GGA-PBEsol predicts that a neutral P vacancy (site 3 of 3) in GaAlPAs in Pmm2 (24-atom cell, from the pure elements) (remark: doubtful: the cells may differ in a second way, such as a distortion that only some of them made, so their differences needn't come from the stated change) has a formation energy E_f of 3.42 eV.